First-principles data

Within r2SCAN, a Si atom occupying an In lattice site (Si$_{In}$) (site 2 of 2) in ordered In$_{0.75}$Ga$_{0.25}$As (space group #25) (1 out of 12) is found to have a calculated gap between filled and empty levels of 0.000 eV. An Ag atom occupying a Cd lattice site (Ag$_{Cd}$) (site 3 of 3) in ordered CdSe$_{0.6}$Te$_{0.4}$ (space group #119) (1 out of 15) was studied in LDA, where its calculated gap between filled and empty levels equals 0.000 eV. A N atom occupying a P lattice site (N$_{P}$) (site 2 of 2) in In$_{4}$Ga$_{3}$P$_{2}$As$_{5}$ (space group #8) (1 out of 6) was studied in HSE06, where its calculated gap between filled and empty levels equals 0.051 eV. C substituting for P in KPbP (space group P63mc) (25% C) was studied in SCAN, where its calculated gap between filled and empty levels equals 0.000 eV. O substituting for S in Ag2In2SSe3 (space group C2) (1 in 4) was studied in LDA, where its calculated gap between filled and empty levels equals 0.111 eV. Within HSE06, a neutral Si vacancy defect (Vac$_{Si}$) (site 5 of 5) in Ge$_{2}$Si$_{9}$C (space group #8) (simulation box of 36 atoms) is found to have a calculated gap between filled and empty levels of 0.000 eV. A C atom occupying a S lattice site (C$_{S}$) (4-fold site) in Chevrel-phase Mo$_{3}$S$_{4}$ (1 out of 16) was studied in PBEsol, where its calculated gap between filled and empty levels equals 0.000 eV. Within r2SCAN+rVV10, P substituting for S (site 1 of 5) in Zr2Sn3S5Se5 (space group P1) (1 in 10) is found to have a calculated gap between filled and empty levels of 0.000 eV. Within r2SCAN, Sb substituting for Sn in Nb4SnSe8 (space group F-43m) (1 in 4) (remark: doubtful: the moment doesn't fit the electron count, so bands are partly filled on this k-mesh) is found to have a calculated gap between filled and empty levels of 0.000 eV. A Mo atom occupying a vanadium lattice site (Mo$_{V}$) in Sc$_{3}$VO$_{7}$ (space group #20) (1 out of 4) was studied in MN15, where its calculated gap between filled and empty levels equals 3.275 eV, its net spin moment of the cell equals 1 μB and its largest spin moment on one atom equals 0.896 μB. Within r2SCAN0, V$_{2}$AgO$_{6}$ (space group #2) is found to have a calculated gap between filled and empty levels of 3.030 eV and a largest spin moment on one atom of 0.590 μB. A Li atom occupying a Fe lattice site (Li$_{Fe}$) in rhombohedral bismuth iron oxide (1 out of 8) was studied in PBEsol, where its calculated gap between filled and empty levels equals 0.000 eV.